Simulation summary

We ran DFT-PBEsol on Sr-site K in monoclinic SrBiAs (C2/c) (substitution level 1/10) and found that its ΔE_sub is 1.56 eV.
When tetragonal CsKRb2Ca4As4 (I4mm) is calculated with DFT-HSE06, the cell volume per atom is 35.4 A^3/atom.
We ran HISS on the (10-11) surface of rhombohedral Ag2CuAl2 (R-3m) (film thickness 4.9 Å) (remark: doubtful: it includes the strain energy of another functional's geometry) and found that its surface energy σ is 1.03 J/m2.
When neutral antisite Bi on the In sublattice (site 3 of 3) in trigonal AuInBi (P3m1) (36-site supercell, all Δμ = 0 relative to the elemental phases) is calculated with DFT-r2SCAN, the formation enthalpy is 0.63 eV.
When the (010) surface of Cd3Zn2Te5 (Cm) (8.9 Å film) is calculated with DFT-r2SCAN, the surface energy σ is 0.27 J/m2.
When orthorhombic Zr3GaO (Cmcm) is calculated with DFT-r2SCAN, the formation energy from the elements is -1.51 eV per atom.
We ran optPBE-vdW on the (010) surface of orthorhombic GaNbO4 (Pnc2) (film thickness 9.3 Å) and found that its electron affinity χ is 5.57 eV.
When the (001) surface of orthorhombic ZrAg4 (Immm) (film thickness 7.3 Å) is calculated with DFT-r2SCAN, the theoretical VBM–CBM gap is 0.00 eV.
When the (110) surface of Ca4ZnAl (P4/mmm) (10.4 Å film) is calculated with DFT-HSE06, the theoretical VBM–CBM gap is 0.00 eV.
We ran optB88-vdW on the (110) surface of cubic AuAgSb (F-43m) (film thickness 9.1 Å) (remark: doubtful: it includes the strain energy of another functional's geometry) and found that its surface energy σ is 0.70 J/m2.
We ran SevenNet-0 (machine-learned potential) on a neutral P vacancy (5-fold site) in La3Cu4P4 (Immm) (33-atom cell, from the pure elements) and found that its formation enthalpy is 2.66 eV.
We ran SCC-DFTB (tight binding) on tetragonal Ag4Si (P-42_1c) and found that its electronic DOS in a window of about ±0.2 eV centered on the Fermi energy is 0.151 states/eV per atom.